Computed values

DFT (PBE) gives YAl₄BN₆ (P3m1, #156) a length of lattice vector a of 3.147 Å, a unit-cell parameter c of 15.40 Å, a theoretical density of 3.668 g/cm^3 and a mean nearest-neighbour distance of 1.853 Å.